| Formula | Space group | Case | Method | Calculated lowest direct bandgap [eV] |
|---|---|---|---|---|
| Zn₂PAt | I4̄2d | (110) slab, 8.5 Å thick film | DFT-HSE06 | 2.813 |
| Al₃B₂P₄As | Cm | - | r2SCAN+D3(BJ) | 0.986 |
| Sc₄GeO₈ | C2/m | (110) slab, 8.9 Å thick film | DFT-HSE06 | 5.037 |
| Sc₂Zn₂O₅ | P3̄m1 | (101̄0) slab, 5.5 Å thick film | DFT-PBEsol | 2.067 |